{"compound": "thermal ALD of CuAl2 on Al/Cu-terminated θ-CuAl2(101) from Cu(hfac)(cod), then AlH3(N(CH3)3)", "system": "doses: 10 Pa for 2 s then 100 Pa for 10 s, with 5 s purges, cod: 1,5-cyclooctadiene, hfac: hexafluoroacetylacetonate", "method": "a mean-field microkinetic model on RPBE//rev-vdW-DF2 (worse than guessing on published processes)", "remark": "this model missed its lab check; the precursor already loosens a ligand as it lands; the model has no sink for the precursor's carbon, so any that stays limits growth; some by-products' volatility is assumed; saturation is unsure, as dense layers rebuild the surface; the cycles deposit an excess of the co-reactant's metal, with solid C favoured; the co-reactant alone keeps depositing its own metal", "net Al growth per cycle (200 °C) [atoms/nm²]": 2000, "net Cu growth per cycle (200 °C) [atoms/nm²]": 0.013}